Computed values

crystal	space group	case	theory	remark	result
tetragonal (P42/nmc) Hf0.5Zr0.5O2 with Nb on 6.25% of the cation sites and N on 3.12% of the anion sites	-	stress-free, one quasi-random Hf15Zr15Nb2O62N2 cell	DFT-LDA	not checked against measurements	calculated electronic band gap (counting any defect levels) 3.3 eV
aqueous conversion of [Pb(NH3)2(H2O)2]²⁺ (seesaw, singlet) to [Pb(NH3)2(H2O)3]²⁺ (square pyramidal, singlet)	-	balanced with H2O(l)	ωB97M-V/SMD//B3LYP-D4 with 12 explicit outer waters and a learned potential's vibrations	not checked against measurements; unsure by about 10 kJ/mol	standard ΔG at 25 °C 3.0 kJ mol⁻¹
InGaZnO₄	P2/m, no. 10	sulfur replacing oxygen (S_O), Ga and Zn ordered in rows, charge +1, spin 1/2, on the O site with 2 Ga and 2 Zn at a mean 2.03 Å, about Cs symmetry, nucleus: O with 1 Ga at 1.87 Å and 2 Zn at 1.99 to 2.00 Å, 2.78 Å from the atom with the most spin, mean of 2 alike	HSE	this charge is never the stable one	¹⁷O isotropic hyperfine coupling constant -29.3 MHz; oxygen-17 anisotropic hyperfine constant b, defined by A∥ = a + 2b -15.7 MHz; oxygen-17 quadrupole coupling constant (QCC) 3.56 MHz; η_EFG 0.66; net unpaired spin inside the atomic Voronoi polyhedron 0.092 electrons; atomic s spin population ρ_s (PAW sphere) 0.004 electrons
the gas-phase silylation Nb((CH3)3CN)(N(CH3)2)3 + Si2H6 → Nb((CH3)3CN)(N(CH3)2)2(SiH3) + SiH3N(CH3)2	-	-	PBE0-D3(BJ)//ωB97X-D3(BJ)	not checked against measurements	298 K reaction enthalpy 24.6 kJ mol⁻¹
perovskite SrTiO3 with 1 Hf for Ti in 4 formula units	-	(001) film at +2% biaxial strain, space group P1, pseudocubic axes a ≤ b	DFT-LDA	the same calculation in r2SCAN+rVV10 missed its lab check; for one orientation of the dopants; the cell is polar, so this may be a frozen ferroelectric's response; r2SCAN+rVV10 missed a lab check of how strain shifts anatase's soft mode; omits the quantum motion that keeps real SrTiO3 non-polar	wavenumber of the soft transverse optical phonon polarised along a 137 1/cm; wavenumber of the soft transverse optical phonon polarised along b 54 1/cm; frequency of the c-polarised soft phonon 104 1/cm; relative weight of the soft mode in the phonon part of the permittivity (E ∥ a) 0.17; proportion of the ionic dielectric response along b arising from the soft phonon 0.23; Δε_soft/ε_ion along c 0.56
Ru at the coincidence interface of Cu(111) with Ta-terminated trigonal Ta2N(0001)	-	substituting for Cu 3.1 Å from the interface plane, one solute atom per 0.72 nm², matched at 13:9 surface cells, rotated by 13.9°, Ta2N strained by -1.2% and -1.2%	r²SCAN	not checked against measurements; an idealized interface, with no sites tried inside the Ta2N	dopant or impurity segregation energy, bulk Cu substitutional site as zero (negative if trapped) -0.05 eV
a-InGaZnO (In:Ga:Zn = 4:1:1)	-	In atom (neighbours O at 2.06, 2.06, 2.16 and 2.20 Å; H at 2.05 Å; nearest metal Ga at 3.23 Å; 2.05 Å from the defect) at an O vacancy holding two H (charge 0; as two H on metals; the missing O was bonded to 4 In; nearest metals In at 2.2 Å, In at 2.2 Å, In at 2.2 Å, In at 2.3 Å and In at 3.7 Å)	r2SCAN ΔSCF	not checked against measurements; a learned potential made the glass; includes a lasting rearrangement of the glass	XPS chemical shift ΔE_b of the In 3d level relative to its mean in the defect-free film 0.07 eV
Ru(101̄5) surface with adsorbed Ru(CH₃NC(CH₃)NCH₂)	-	-	r2SCAN+rVV10//rev-vdW-DF2	the same calculation in rev-vdW-DF2 missed its lab check	ΔE_f [Ru(s), CH₄(g), NH₃(g), H₂(g) reference] 3.27 eV
F2 adsorbed on Ir(111), with a quarter layer of O in fcc hollows (2×2)	-	coverage 0.98 per nm², reacted: split into 2 × F (on Ir), 1 F-F bond opened	r2SCAN+rVV10	-	net atomic (Bader) charge on the original adsorbate atoms -1.15 e; work function shift upon adsorption 0.73 eV
wurtzite Al₀.₆₇Sc₀.₃₃N doped with 16.7% La on the cation sites	-	(0001) growth plane, -1% biaxial strain, disorder represented by a single quasi-random Al₂₄Sc₁₆La₈N₄₈ supercell	r²SCAN	the same calculation in r2SCAN+rVV10 missed its lab check	ε_∞,⊥ 5.80; ε_zz^∞ (z ∥ c) 5.91
reaction Ti(N(CH3)2)3Cp(g) + 3 AlH3(N(CH3)3)(g) → Al3Ti(s) + 3 N(CH3)3(g) + 3 CH3NCH2(g) + 3/2 C2H4(g) + 3/2 H2(g) + 2 CH4(g)	-	-	ωB97M-V with measured sublimation enthalpies and rev-vdW-DF2's formation energy of the solid	this method missed its lab check	enthalpy change of the reaction at 298 K 1.51 eV
SiH₂I₂* → SiH₂I* + I* step on the Si-terminated PtSi(011) slab (axes b < a < c)	-	-	harmonic transition-state theory on RPBE//rev-vdW-DF2	the reactant is unbound in this method, so this means little	log10 of the rate constant of the forward reaction in s⁻¹ at 200 °C 11.4; log10 of the rate constant of the forward reaction in s⁻¹ at 300 °C 11.6; log10 of the rate constant of the forward reaction in s⁻¹ at 400 °C 11.8
reaction Rh(acac)(CO)2* → Rh(CH3C(O)CHC(CH2)O)(CO)2* + H* on Rh(111) precovered with 5.1 H per nm²	-	1.57 nm² cell, acac: acetylacetonate	harmonic transition-state theory on RPBE//rev-vdW-DF2	may be too fast, as any rise to the separated fragments isn't counted	log10 of the rate constant of the forward reaction in s⁻¹ at 200 °C 7.2; log10 of the rate constant of the forward reaction in s⁻¹ at 300 °C 8.0; log10 of the rate constant of the forward reaction in s⁻¹ at 400 °C 8.7; log10 of the reactive sticking probability at 300 °C, assuming no blocking by the layer -5.2
bixbyite In2O3	Ia-3	Al on In's site, in its lowest form at each charge	DD-r2SCAN	not checked against measurements	relaxation volume in charge state 0 -11.5 Å^3; formation energy sensitivity to equibiaxial tensile strain in the (001) plane for the defect with charge 0, ∂E_form/∂ε 132 meV/%; minimum ∂E_form/∂ε over orientations, uniaxial tension along [110] with lateral relaxation, charge state 0 35 meV/%; strain derivative of the defect formation energy for uniaxial stress along [110] (tensile strain positive), charge state 0, maximum over defect orientations 55 meV/%
wurtzite-type CoO(0001) surface with a bridging OH coverage of 5.7 nm⁻² (model of the native oxide of Co)	-	reaction O-H* + Ru(EtCp)2 → O-Ru(EtCp)* + EtCpH (Ru(EtCp)2 = bis(ethylcyclopentadienyl)ruthenium) at a full inhibitor layer of aniline (bound by aniline + OH* → C6H6N* + H2O; 3.6 per nm²), supercell area of 1.40 nm²	r2SCAN+rVV10	an unconfirmed saddle; other bonds change too	TS bond length of the reacting H–C pair 1.37 angstrom; TS bond length of the reacting Ru–O pair 2.16 angstrom; TS bond length of the reacting O–H pair 1.30 angstrom; reacting Ru-C distance at the transition state, shortest of 5 2.30 angstrom; r_TS(Ru–C), longest of 5 reacting contacts 3.65 angstrom
an isolated pair of neutral Ca and Ni atoms	-	lowest electronic state found, relative to the separate atoms	scalar-relativistic CCSD(T)	not checked against measurements	interaction potential at an internuclear distance of 0.2 Å 10463.8 eV; interaction potential at an internuclear distance of 0.25 Å 6436.5 eV; interaction potential at an internuclear distance of 0.3 Å 4126.3 eV; interaction potential at an internuclear distance of 0.35 Å 2772.6 eV; interaction potential at an internuclear distance of 0.4 Å 1951.9 eV; interaction potential at an internuclear distance of 0.45 Å 1425.9 eV
gas-phase reaction In(CF3)Cl2 → In(CF3)Cl + Cl	-	-	a collision-limit estimate on ωB97M-V//PBE0-D3(BJ)	not checked against measurements	common logarithm of an upper bound on the high-pressure-limit rate constant in s⁻¹ at 200 °C -24.2; common logarithm of an upper bound on the high-pressure-limit rate constant in s⁻¹ at 300 °C -17.0; common logarithm of an upper bound on the high-pressure-limit rate constant in s⁻¹ at 400 °C -12.0
dissociation of gaseous HC₃N into NCC and CH	-	parent molecule: cyanoacetylene	r2SCAN-D4//ωB97X-D3(BJ)	not checked against measurements	bond dissociation energy at 0 K 9.28 eV
a-Si₃N₄ with 4.3 NH₂/nm² and 4.3 NH/nm²	-	reaction N-H* + Ru(tmm)(CO)3 → N-Ru(CO)3(tmm·H)* (Ru(tmm)(CO)3 = tricarbonyl(trimethylenemethane)ruthenium) at a full inhibitor layer of methanesulfonic acid (bound by MeSO3H + NH2* → CH3SO3* + NH3; 3.4 per nm²), supercell area of 1.16 nm²	ωB97M-V//r2SCAN+rVV10	not checked against measurements; a higher saddle may lie on the way; from a constrained structure, not a true saddle; its edge-sharing tetrahedra may be unusually reactive; one patch of a glass that a learned potential made; the slab has a lower form; the true top may be higher	ΔE_TS (vs. separated reactants) 2.25 eV; ΔE‡ (from the adsorbed state) 2.99 eV; E_TS(inhibited) − E_TS(uninhibited), each at its best site 1.70 eV
clean Ge(001)-2×1	-	reaction SiHCl3(g) → SiCl3* + H* (dissociative adsorption) at the two atoms of one dimer (bare Ge and bare Ge), 2.56 nm² cell	HSE06-D3(BJ)//r2SCAN+rVV10	r2SCAN+rVV10 missed its lab check on barriers	transition-state energy relative to the adsorbed state 0.68 eV; relative energy of the transition state (zero = separated reactants) 0.00 eV; energy barrier of the reverse step 1.94 eV; overall reaction barrier, maximum energy rise from any state to a subsequent state 0.68 eV
α-La₃Al₁₁	-	r²SCAN geometry, a < b < c setting	PBEsol + Boltzmann transport with a constant mean free path	the same calculation in r2SCAN missed its lab check; the mean Hall coefficient's sign depends on the scattering that is assumed	1/(e·abs(mean R_H)) at 295 K 2.67 ×10²² cm⁻³; μ_H(295 K) per nm of mean free path 0.963 cm² V⁻¹ s⁻¹
amorphous In-Ga-Zn oxide (In:Ga:Zn = 5:1:6)	-	Zn atom (with a share of the trapped electrons; neighbours O at 1.93, 2.00 and 2.07 Å; nearest metal In at 2.54 Å; 1.54 Å from the defect) at an O vacancy (charge 0; the missing O was bonded to 1 In and 3 Zn; nearest metals In at 1.5 Å, Zn at 1.5 Å, Zn at 2.4 Å, Zn at 2.9 Å and In at 3.5 Å)	r²SCAN	not checked against measurements; a learned potential made the glass; it may ionize in a larger cell; with the core hole its sign may differ	ΔE_B(Zn 1s, initial state) with respect to the pristine-film Zn average 0.52 eV; Zn 1s BE shift (initial state only, same atom, defective minus pristine) 0.86 eV
H-containing amorphous SiBCN (8 at.% H, simulated as Si₂₈B₂₄N₅₄C₈H₁₀)	-	one N2 molecule, at one cell's bottleneck, in a ring of 3 Si, 2 B, 1 C and 4 N atoms, centred 1.17 Å from the nearest atom of the undisturbed glass, closest contact N to N 2.26 Å, at the transition state	r2SCAN+rVV10	the glass is a bond-switching model; for the intact gas, which may also react with the glass; counted from a lower form of the glass	highest harmonic frequency of the guest (host atoms fixed) 2280 1/cm; 2nd highest harmonic vibrational wavenumber of the guest in the rigid glass 460 1/cm; 3rd highest harmonic eigenfrequency of the guest with the glass immobilised 410 1/cm; 4th highest harmonic vibrational wavenumber of the guest in the rigid glass 340 1/cm; 5th highest harmonic vibrational wavenumber of the guest in the rigid glass 260 1/cm
SiCl₄* on Cu(111)	-	-	optB88-vdW//rev-vdW-DF2	the same calculation in rev-vdW-DF2 missed its lab check	adsorption energy E_ads (negative = bound) -0.51 eV; formation energy (gas-phase references: HCl, SiH₄, H₂) -3.77 eV
gaseous ZrCl3(OEt)	-	name: trichloro(ethoxo)zirconium	ωB97M-V//ωB97X-D3(BJ)	not checked against measurements	IE_v 11.17 eV; adiabatic IP 10.28 eV; EA_v 0.26 eV; adiabatic electron affinity (AEA) 1.03 eV; vertical detachment energy of the anion 1.93 eV
BMe3 adsorbed on bare Co(0001)	-	coverage 1.19 per nm², intact	rev-vdW-DF2	the same calculation in r2SCAN+rVV10 missed its lab check	adsorption energy (negative if bound) -0.57 eV
4H-SiC	P6₃mc, no. 186	carbon divacancy (V_C–V_C), energetically preferred configuration in each charge state	DD-r2SCAN	not checked against measurements	V_rel (q = +1, E_F = VBM) -2.6 Å^3; Ω_rel for q = +1 with E_F at the conduction-band minimum -2.1 Å^3; change in formation energy per unit tensile biaxial strain in the (001) plane for charge state +1 with the Fermi level at the valence band maximum 259 meV/%; rate of change of the formation energy with uniaxial-stress tensile strain along [100], q = +1, Fermi energy at the valence band edge, lowest value over orientations -27 meV/%; max. dE_f/dε over orientations (uniaxial stress ∥ [100], tensile ε > 0, q = +1, E_F = E_VBM) 169 meV/%
polar Pca2₁ HfO₂ with cation-site fractions of 6.25% Y and 6.25% Nb	-	(001)-oriented film, ε = 0% (biaxial), one Hf₂₈Y₂Nb₂O₆₄ special quasirandom structure, monodomain, x1 along the long cell axis, x3 along P referenced to fluorite	r²SCAN	not checked against measurements	stress-form piezoelectric constant (e33) -1.34 C/m²; stress-form piezoelectric constant (e31) -2.04 C/m²; stress-form piezoelectric constant (e32) -1.55 C/m²; stress-form piezoelectric constant (e15) -0.31 C/m²; stress-form piezoelectric constant (e24) 0.69 C/m²
Ca-substituted perovskite SrHfO₃ (2 Ca on Sr sites per 8 formula units)	-	disorder modeled by one quasirandom supercell at zero stress	DFT-LDA	not checked against measurements	energy of formation from the perovskites, 0.75 SrHfO₃ + 0.25 CaHfO₃ 37.8 meV per formula unit
HfCp(NMe2)3 adsorbed on bare Mo(110)	-	molecularly adsorbed at 0.89 per nm²	r2SCAN+rVV10	this method missed its lab check	adsorption energy (negative if bound) -3.31 eV
Al₃Zr	I4/mmm, no. 139	vacancies created by randomly removing Al atoms, D0₂₃-type, 12.0 in every 100 lattice sites, corresponding to 16% of the aluminum sites, no phonons, directionally averaged	PBEsol + Kubo-Greenwood	not checked against measurements; a cell changed shape, which a film might not allow; not fully relaxed	residual (zero-temperature) resistivity 172 μΩ·cm; specific residual resistivity of the defects ρ_0/c 14 μΩ cm per % of sites
hydroxylated monoclinic HfO2(-111), with 2.3 terminal OH and 2.3 bridging OH per nm²	-	reaction (O)2HfCl2* + H2O → (O)2HfCl(OH)* + HCl (co-reactant's ligand exchange; following O-H* + HfCl4 → O-HfCl3* + HCl and then O-H* + O-HfCl3* → (O)2HfCl2* + HCl; the grafted Hf is bonded to two O of the surface), 1.31 nm² cell	r2SCAN+rVV10	the reference surface relaxed to a lower form; the saddle covers only part of the step	ZPE contribution to the surface reaction barrier E_a, referenced to the adsorbed reactant -0.05 eV; zero-point energy correction to the transition-state energy relative to the separated reactants 0.06 eV